Computed values

Task: estimate the DFT-HSE06 result for F$_{\mathrm{O}}$ in m-ZrO$_{2}$ (charge 0, spin 1/2, on the O site with 3 Zr at a mean 2.09 Å, about C1 symmetry, nucleus: Zr with 6 O at 2.09 to 2.29 Å and 1 F at 2.22 Å, with the most spin) (remark: not checked against measurements).
Answer: quadrupole coupling eQVzz/h of ⁹¹Zr -23.9 MHz and field-gradient asymmetry η 0.52

Task: estimate the DD-PBE0 on HSE06 geometries result for a vacancy of Hf next to a vacancy of O in HfZrO4 (Pc) (polar orthorhombic phase, Hf and Zr in alternate (001) planes, charge -3, spin 1/2, on the O site with 2 Hf and 1 Zr at a mean 2.11 Å, about C1 symmetry, nucleus: Zr with 7 O at 2.04 to 2.28 Å, 3.55 Å from the atom with the most spin) (remark: not checked against measurements).
Answer: quadrupole coupling eQVzz/h of ⁹¹Zr 22.0 MHz